r2SCAN run on Co substituting for Al at the Σ5 (310)[001] symmetric tilt grain boundary in θ-CuAl2, boundary loaded with 1.1 solute atoms per nm² (remark: not checked against measurements; may include another fault beside the boundary) finished: E_seg at the most stable site vs. the same site type in bulk CuAl2 (negative if bound) = -0.83 eV